Calculations on a Cl atom (in Cl3Ti; bonded to Ti) of the adsorbed product of the step O-H* + TiCl4 → O-TiCl3* + HCl on hydroxylated bixbyite Y2O3(111) substrate with 3.1 × 10¹⁴ bridging OH groups/cm² (adsorbed at an areal density of 0.52/nm²) with PBEsol ΔSCF on r2SCAN+rVV10 geometries (remark: not checked against measurements; the product may have lower forms) yield a core-level Cl 2p3/2 binding-energy shift (relative to Cl bonded to Ti in gaseous TiCl4) of -4.04 eV.
Calculations on interstitial N in β-silicon carbide (3C polytype, charge -1, C1 symmetry, local vibrational mode: the 2nd highest of 2, mostly of atoms other than the defect's N) with r²SCAN (remark: may lie within the host's longitudinal optical band) yield a harmonic wavenumber of 988 cm-1 and a harmonic wavenumber (¹⁵N in place of ¹⁴N at the defect's N) of 986 cm-1.
Calculations on Ti on Hf's site in HfO2 [Pca21] (charge -1, spin 1/2, about C1 symmetry, nucleus: Hf with 7 O at 2.05 to 2.29 Å, 3.37 Å from the atom with the most spin) with r2SCAN on HSE06 geometries (remark: the electron may be partly the host's own) yield a net spin on the atom (in its Voronoi cell) of 0.003 electrons.
Calculations on vanadium at the Ga position in zinc-blende gallium arsenide [F-43m, No. 216] (charge 0, spin 1, about Td symmetry, nucleus: As with 3 Ga at 2.45 to 2.46 Å and 1 V at 2.47 Å, 2.47 Å from the atom with the most spin, mean of 4 alike) with PBEsol on HSE06 geometries yield a quadrupole coupling eQVzz/h of ⁷⁵As of -72.8 MHz and a net spin on the atom (in its Voronoi cell) of -0.030 electrons.
With rev-vdW-DF2, we obtain for dissociation of adsorbed SiH2I2 into SiH2I* and I* on Si-terminated TaSi2(10-12) bearing 3.9 N(CH3)2 per nm² (supercell area of 1.53 nm²) (remark: not checked against measurements; an adsorbed state may be short-lived; it may split as it lands; the surface itself rearranges; the layer rearranges into a higher form than its reference, and a lower one may exist) a reaction energy (each species adsorbed separately) of -0.77 eV.
Calculations on the reaction NiCp(NO)* → Ni(Cp)* + NO* on Al/Ni-terminated NiAl(110) precovered with 3.0 (Cp) per nm² (supercell area of 1.64 nm²) with RPBE//rev-vdW-DF2 (remark: any barrier to entering the layer is left out) yield an energy of the transition state relative to the gas-phase reactant of 1.29 eV.
Calculations on brittle cleavage along a (001) sheet of P solutes occupying Si lattice sites in molybdenum disilicide (MoSi2) [I4/mmm, No. 139] (C11b structure, P sheet of 2.44 nm⁻² or 1 per 4 primitive surface cells, uncharged cell, fracture plane between atomic layers spaced 1.33 Å, Si outermost on each face) with r²SCAN (remark: not checked against measurements) yield a change in the relaxed work of separation per P atom (its segregation energy from the crystal to the new surface, negative if it embrittles) of -1.05 eV, a relative change in the relaxed work of separation (from the pure crystal's) of -8.3 % and a relaxed work of separation (both faces together) of 4.52 J/m².
Calculations on Se-for-anion substituted Pca21 Hf0.5Zr0.5O2, 6.25% of the anion sites (unstressed, a single quasi-random Hf16Zr16O60Se4 supercell, uniform P reversal in which polar and spacer layers trade places) with HSE06 on r2SCAN+rVV10 geometries (remark: not checked against measurements; may be too low, as this method's own top may lie elsewhere) yield a switching barrier of 70.1 meV per formula unit.
With rev-vdW-DF2, we obtain for the dissociation of adsorbed SiH3CH3 into adsorbed SiH2CH3 and H on PF3-precovered Ni/Si-terminated NiSi(111) (2.6 PF3/nm²) (supercell area of 1.16 nm²) (remark: this method missed its lab check on clean surfaces' barriers) an activation barrier from the adsorbed reactant of 0.52 eV, an energy of the transition state relative to the gas-phase reactant of 0.14 eV and an energy of the transition state less that on the clean surface, both relative to the gas of 0.34 eV.
With harmonic transition-state theory on RPBE//rev-vdW-DF2, we obtain for the reaction Ir(EtCp)(cod)* → Ir(cyclo[CCH2CH2CHCHCH2CH2CH])(EtCp)* + H* on Ir(211) precovered with 7.7 O per nm² (1.82 nm² cell, cod: 1,5-cyclooctadiene) (remark: the barrier may be too high, as the path starts above the reactants' lowest state; may be too fast, as any rise to the separated fragments isn't counted) a log10 of the forward rate constant in s⁻¹ (200 °C) of -14.3, a log10 of the forward rate constant in s⁻¹ (300 °C) of -9.4 and a log10 of the forward rate constant in s⁻¹ (400 °C) of -6.0.
With r2SCAN+rVV10, we obtain for Mg/Mo co-substituted Pca2₁ HfO2 (Mg on 6.25% of cation sites, Mo on 6.25% of cation sites) (cell and ions relaxed to zero stress, single Hf28Mg2Mo2O64 SQS cell, single-domain state, 1 along the long axis, 3 along P measured from the fluorite phase) a clamped-ion piezoelectric constant e33 of 0.60 C/m², an internal-strain part of the piezoelectric constant e33 of -2.13 C/m² and a clamped-ion elastic constant C33 of 450 GPa.
Calculations on a two-layer MoSSe stack with atomic planes S, Mo, Se, Se, Mo, S from bottom to top, in AbA AbA stacking (biaxial strain of +4%, stacking sequence read from the bottom up, capital letters denote anions) with rev-vdW-DF2 (remark: not checked against measurements; sensitive to the choice of valence shells) yield an energy relative to AbA BcB stacking of 80.65 meV per unit cell and an interlayer spacing between the facing atomic planes of 3.800 Å.
Calculations on O2 on EtCp-precovered Ru(10-15) (1.8 EtCp/nm²) (supercell area of 1.69 nm²) with r2SCAN+rVV10//rev-vdW-DF2 (remark: the same calculation in rev-vdW-DF2 missed its lab check on clean surfaces; an adsorbed state may be short-lived; it may split as it lands; the clean surface's cell may differ in width) yield a change in adsorption energy from the clean surface (positive if weaker) of 0.53 eV.
Calculations on a recoiling P atom in GaP [F-43m] (bonded to 4 Ga, 144-atom cell at 0 K, kicked along [-0.2 -1 -0.57], 29° from pointing at a bonded neighbour, on a line that passes 1.1 Å from the Ga atom 2.1 Å ahead, one trajectory after a recoil of 20.6 eV) with HSE06 on r2SCAN geometries (remark: not checked against measurements) yield an energy stored in the relaxed damage of 4.33 eV.
Calculations on a vacancy of Be in wurtzite BeO [P63mc] (net spin 3 μB at charge +1 and 2 μB at charge 0) with HSE06 (remark: the carrier changes its orbital on the way; from an extrapolated curve; such barriers missed their lab check, and real ones can be far lower) yield a classical capture barrier from the configuration-coordinate curves (hole capture at charge 0) of 0.02 eV.
With r2SCAN+rVV10, we obtain for a single Bi adatom at a close-packed step on the Ta(110) surface (remark: this method missed its lab check on barriers; the program warned about an electronic state; the slab's magnetism may be an artefact) a hopping barrier on the upper terrace of 0.295 eV, a barrier for descending the step by a hop, from its upper edge of 0.899 eV, a Ehrlich-Schwoebel barrier by a hop (descent saddle less terrace saddle) of 0.633 eV, a barrier for descending the step by exchange, from its upper edge of 0.937 eV and a Ehrlich-Schwoebel barrier by exchange (descent saddle less terrace saddle) of 0.670 eV.
Calculations on the reaction CoCp2* → Co(cyclo[CCHCHCHCH])(Cp)* + H* on Co/Si-terminated CoSi(100) precovered with 1.9 (Cp) per nm² (supercell area of 1.56 nm²) with harmonic transition-state theory on optB88-vdW//rev-vdW-DF2 (remark: the same calculation in rev-vdW-DF2 missed its lab check on clean surfaces' barriers; any barrier to entering the layer is left out; may be too fast, as any rise to the separated fragments isn't counted) yield a log10 of the reaction probability per collision from the gas (300 °C, if the layer doesn't block it) of 0.0.
With r²SCAN, we obtain for C-doped InAlP2 (P4̅m2), 6.25% C_P, 1.4×10²¹ cm⁻³ (ordered alloy, periodically repeated neutral dopants, lattice constants fixed at the undoped r2SCAN values, no SOC) (remark: not checked against measurements) a dopant scattering potential for holes (rms matrix element times cell volume, between states 0.78 Å⁻¹ apart and 0.21 eV from the band edge) of 6 eV Å³.
With DLPNO-CCSD(T)/CBS//B3LYP-D4 plus ωB97M-V/SMD solvation, we obtain for the aqueous hydrolysis of the Si-O bond of the silicon cluster model SiH(SiH3)2-OH (pure water, 3 explicit water molecules added, via the associative pathway) (remark: this method missed its lab check) a Gibbs energy barrier at 25 °C (largest rise from the reactants or any minimum reached first) of 106.8 kJ/mol and a log10 of the Eyring rate per bond in s⁻¹ (25 °C, in pure water) of -5.9.
With HSE06-D3(BJ)//r2SCAN+rVV10, we obtain for the reaction La-O-H* + ZnEt2 → La-O-ZnEt* + C2H6 (next cycle's ligand exchange; following O-H* + LaCp3 → O-La(C5H5)2* + CpH and then O-La(C5H5)2* + H2O → O-La(C5H5)(OH)* + CpH and then O-La(C5H5)(OH)* + H2O → O-La(OH)2* + CpH; the grafted La is bonded to two O and two OH of the surface) on hydroxylated α-cristobalite SiO2(101) (single silanols, 4.9 OH/nm²) (cell area 1.63 nm²) (remark: not checked against measurements; includes a rearrangement of the surface; other bonds change too; the starting surface has a lower form) an adsorption energy before reaction (negative if bound) of -1.24 eV.
Calculations on Tc on Ga's site in InGaZnO4 [P2/m] (Ga and Zn ordered in rows, charge +1, spin 3/2, about Cs symmetry) with r2SCAN on HSE06 geometries yield a net spin on all the Ga atoms of 0.04 electrons, a net spin on all the In atoms of 0.02 electrons, a net spin on all the O atoms of 0.65 electrons, a net spin on all the Tc atoms of 2.26 electrons and a net spin on all the Zn atoms of 0.03 electrons.
With dielectric-dependent r2SCAN hybrid on r2SCAN geometries, we obtain for cobalt interstitial at the 90° Shockley partial in silicon (Si) [Fd-3m, No. 227] (Burgers vector 1/6⟨112⟩, line along ⟨110⟩, glide plane (111), core structure: glide set, with the single-period reconstruction, one defect per 15.4 Å of line) (remark: the same calculation in r2SCAN missed its lab check; the clean core has a lower form, which was corrected for) a binding energy to the dislocation (positive if they attract, Fermi level at mid-gap, charge 0 at the core and +1 in the bulk) of 0.46 eV.
Calculations on the reaction MoCp2Cl2* + Si(CH3)3* → MoCp2Cl* + SiCl(CH3)3* on Mo(110) with harmonic transition-state theory on RPBE//rev-vdW-DF2 (remark: an adsorbate's ring lies on the surface, and has nearly left its metal; the barrier may be far too high, as the path may not begin at the reactant's lowest pose) yield a log10 of the backward rate constant in s⁻¹ (300 °C, per site at unit coverages) of -22.8.
Calculations on a Ga atom (bonded to 5 O; 3.31 Å from the defect) at interstitial H (charge +1; as a hydroxyl; nearest metals Ga at 2.3 Å, Ga at 2.5 Å, Ga at 2.5 Å, Ga at 2.9 Å and Zn at 3.0 Å) in amorphous mixed oxide of indium, gallium and zinc in the atomic proportions 2:3:1 with r²SCAN (remark: such values missed their lab check; a learned potential made the glass; includes a lasting rearrangement of the glass) yield a quadrupole coupling C_Q of ⁷¹Ga of -14.5 MHz and a field-gradient asymmetry η of 0.69.